Calculations on the (110) surface of monoclinic ReTl2Cl2Br4 [C2/m] (11.5 Å film) with SCAN+rVV10 (remark: not the ground state) yield a magnetic moment of 0.33 Bohr magnetons per atom. With DFT (r2SCAN), we obtain for the (101) surface of Ti3CoZn2 [P4/mmm] (11.5 Å film) (remark: doubtful) an average nearest-neighbor distance ⟨dNN⟩ of 2.553 angstrom, a film thickness (nucleus to nucleus) of 11.05 angstrom and a minimum interatomic distance of 2.269 angstrom. With DFT (r2SCAN), we obtain for hexagonal GaNb4C3 [P63/mmc] an a-axis lattice constant of 3.151 angstrom and a c lattice constant of 23.97 angstrom. Calculations on hexagonal Ga3PdNi2Mg3 [P-6] with r2SCAN+rVV10 yield a calculated bandgap of 0.00 eV. Calculations on orthorhombic ordered In0.5Ga0.5Sb [Pmc21] with PET-MAD-S 1.6 (machine-learned potential) yield an E_form of -0.21 eV/atom. With hybrid DFT (HSE06), we obtain for an O-for-N substitution (O_{N}) (site 3 of 8) in monoclinic ordered Sc0.375In0.125Al0.5N [Pm] (4.17% O) a calculated largest gap near EF of 2.323 eV, a calculated gap between the highest occupied and lowest unoccupied levels of 0.560 eV, a cell spin magnetic moment of 1 μB and a highest spin moment of any atom of 0.111 μB. Calculations on trigonal Zn4Hg2InCd5S12 [P3m1] (far pair) with vdW-DF2 (remark: doubtful: it includes the strain energy of another functional's geometry) yield a pair interaction energy E_int (negative values indicate attraction) of 0.018 eV. With DFT (r2SCAN), we obtain for a Co-for-Pt substitution (Co_{Pt}) in orthorhombic PtRh2Mg5 [Pbam] (1 in 4) a density of states N(E) averaged over approximately EF ± 0.4 eV of 0.383 states/eV per atom. With MS1, we obtain for the (11-20) surface of CaZrO3 [R3c] (5.6 Å film) a calculated minimum direct band gap of 3.930 eV. With DFT (r2SCAN), we obtain for a neutral Sb monovacancy (V_{Sb}) in orthorhombic Sc5Si2Sb [Fmmm] (32-atom cell) an average nearest-neighbor outward relaxation at the defect site of -0.002 angstrom and a maximum change in position of a host atom of 0.031 angstrom. With vdW-DF-cx, we obtain for trigonal InAuCo [P3m1] (remark: doubtful: it includes the strain energy of another functional's geometry) an E_form of 0.16 eV/atom. With hybrid DFT (HSE06), we obtain for monoclinic NiCo3S8 [C2/m] a density of states N(E) averaged over approximately EF ± 0.4 eV of 0.350 states/eV per atom. Calculations on a neutral Al monovacancy (V_{Al}) (site 2 of 3) in orthorhombic ordered In0.4Al0.6P0.2Sb0.8 [Imm2] (50-atom cell, from the pure elements) with r2SCAN+D4 (remark: doubtful: it includes the strain energy of another functional's geometry) yield a formation energy E_f of 3.25 eV. With hybrid DFT (HSE06), we obtain for monoclinic ordered Zn0.375Cd0.625S [Pm] a volume of 23.3 Å3/atom. Calculations on a neutral Cl monovacancy (V_{Cl}) (2-fold site) in triclinic KGeCl3 [P-1] (30-atom cell, from the pure elements) with hybrid DFT (HSE06) yield a formation energy E_f of 2.90 eV. With HSEsol, we obtain for the (010) surface of orthorhombic Pd2PtLa2 [Immm] (13.3 Å film) (remark: doubtful: it includes the strain energy of another functional's geometry) a specific surface energy of 1.11 J/m². With HISS, we obtain for the (010) surface of orthorhombic GaFe2Mn [Immm] (6.0 Å film) a magnetic moment of 2.38 Bohr magnetons per atom. With hybrid DFT (HSE06), we obtain for a H-for-O substitution (H_{O}) (site 1 of 4) in orthorhombic Mg2SiO4 [Cmc21] (1 in 24) a substitutional energy of 7.22 eV. Calculations on a Ta-for-Mo substitution (Ta_{Mo}) in monoclinic MoScCa2O6 [C2/m] (1 in 4) with DFT (r2SCAN) yield a density of states N(E) averaged over approximately EF ± 0.4 eV of 0.145 states/eV per atom, a spin polarization near the Fermi level of 89.42 %, a cell spin magnetic moment of 3 μB and a highest spin moment of any atom of 0.623 μB. Calculations on the (100) surface of tetragonal Fr4OCl2 [I4/mmm] (5.8 Å film) with N12 yield an ionization energy of 1.97 eV. With OFR2, we obtain for neutral Ge on the Ti site (Ge_{Ti}) (4-fold site) in tetragonal Ti3Ge2 [P4/mbm] (30-atom cell, Ge-rich) (remark: doubtful: it includes the strain energy of another functional's geometry) a formation energy E_f of 0.80 eV. With DFT (LDA), we obtain for a neutral F monovacancy (V_{F}) (site 5 of 6) in a sheet of CaSb2F12 (30-atom cell) (remark: doubtful) an ionization energy of 7.94 eV. With vdW-DF2, we obtain for a (110)-cut slab of PdIrNb2 (about 8 Å thick) a vacuum work function of 4.00 eV. Calculations on orthorhombic W5TaAs6 [Amm2] with DFT (r2SCAN) yield an E_form of 0.08 eV/atom. Calculations on the (100) surface of tetragonal MgSeO4 [I-4] (5.4 Å film) with N12-SX (remark: doubtful: it includes the strain energy of another functional's geometry) yield a specific surface energy of 0.44 J/m². Calculations on a neutral Si interstitial in SiTe2 [C2/c] (36-atom cell) with HSE06+D3(BJ) (remark: doubtful) yield a calculated largest gap near EF of 0.511 eV. Calculations on a Bi-for-Ag substitution (Bi_{Ag}) in chalcopyrite AlAgTe2 (1 in 8) with DFT-PBEsol yield a substitutional energy of 1.72 eV. Calculations on trigonal WHfSi2C4 [P3m1] with DFT (r2SCAN) yield a density of states N(E) averaged over approximately EF ± 0.4 eV of 0.247 states/eV per atom. Calculations on monoclinic GaIn2Se3 [C2/m] with optB88-vdW yield a calculated largest gap near EF of 0.948 eV and a calculated gap between the highest occupied and lowest unoccupied levels of 0.948 eV. With TM, we obtain for a two-dimensional structure of monoclinic ZrSeTe [C2/m] (2 layers) a calculated bandgap of 0.00 eV. Calculations on a neutral Al monovacancy (V_{Al}) (next to 2 As and 2 P) in tetragonal ordered In0.4Al0.6P0.2As0.8 [I-4m2] (30-atom cell, from the pure elements) with hybrid DFT (HSE06) (remark: doubtful: it includes the strain energy of another functional's geometry) yield a formation energy E_f of 5.40 eV. With hybrid DFT (HSE06), we obtain for an In-for-Si substitution (In_{Si}) (next to 1 Ge, 4 Si and 5 W) in orthorhombic W3GeSi5 [Fmm2] (1 in 15) (remark: doubtful: it includes the strain energy of another functional's geometry) a substitutional energy of 2.38 eV.